The reaction [C4H12NSi]H* + MoCl5 → [C4H12NSi]MoCl4* + HCl at a full inhibitor layer of bis(dimethylamino)dimethylsilane (bound by SiMe2(NMe2)2 + 2 H* → SiC4H13N* + C2H7N; 2.0 per nm²) on amorphous WO3 with 4.1 OH per nm² (a model of tungsten's native oxide) (1.46 nm² cell) was studied in rev-vdW-DF2//r²SCAN+rVV10 (remark: not checked against measurements; a product has no bond to the surface, and might desorb; one patch of a glass that a learned potential made; other bonds change too; the reference layer relaxed to a lower form), where its ΔEr for forming the adsorbed products from the non-interacting reactants equals -1.07 eV and its reaction energy from the separated reactants to the separated products equals -0.62 eV.

the reaction CH2C(C)CC(CH)CH2* → CH2C(C)CC(CH)CH* + H* on Ru(10-15) was studied in r²SCAN+rVV10//rev-vdW-DF2 (remark: not checked against measurements), where its reaction energy relative to isolated adsorbed species, without coadsorbate interactions equals 0.49 eV.

The reaction Si-O + H2O → Si-OH + H-O of one molecule with one Si-O bond in densified a-SiO2 (at one 1.61 Å bond picked as typical, with the attacked Si bonded to 4 O, and the leaving O to 2 Si at an angle of 143° to the bond) was studied in r²SCAN on r²SCAN+rVV10 geometries (remark: the same calculation in r2SCAN+rVV10 missed its lab check on reaction energies; the glass is a bond-switching model), where its energy change on reaction, starting from the free gas and the gas-free glass (negative when favoured) equals 1.13 eV.

Y-doped wurtzite Al0.83Sc0.17N with Y on 12.5% of cation sites (stress-free, one quasi-random Al34Sc8Y6N48 cell) was studied in HSE06, where its piezoelectrically stiffened longitudinal sound velocity along the c axis equals 8.66 km/s.

Within ωB97M-V//ωB97X-D3(BJ), the gas-phase dissociation BCl2(OEt)⁺ → BCl(OEt) + Cl⁺ (remark: not checked against measurements) is found to have a ΔE_diss(0 K) of 7.61 eV.

Within rev-vdW-DF2, SiCl3I on Si-terminated tetragonal WSi2(112) (remark: this method missed its lab check) is found to have an adsorption energy E_ads (negative = bound) of -0.52 eV and a formation energy with HCl(g), SiH4(g), HI(g) and H2(g) as reference species of -3.52 eV.

Within PBE0-D3(BJ)/SMD//B3LYP-D4, the Si–O bond-breaking step in the wet etching of SiO2 (modeled by the SiF3-OSiH3 cluster) by aqueous HF with acetic acid (3 further explicit waters, etchant at 1 mol/L, its parts already together, associative path) (remark: this method missed its lab check) is found to have a relative Gibbs energy of the post-reaction complex (25 °C, separated reactants as zero) of 5.0 kJ mol⁻¹.

Within scalar-relativistic PBE0, a neutral W atom interacting with a neutral Hg atom in vacuum (lowest electronic state found, head-on collision, by centre-of-mass energy) (remark: not checked against measurements; lacks spin-orbit coupling, which matters here) is found to have a minimum internuclear distance at a collision energy of 1 eV of 2.287 Å, a minimum internuclear distance at a collision energy of 3 eV of 2.105 Å, a minimum internuclear distance at a collision energy of 10 eV of 1.843 Å, a minimum internuclear distance at a collision energy of 30 eV of 1.567 Å and a minimum internuclear distance at a collision energy of 100 eV of 1.267 Å.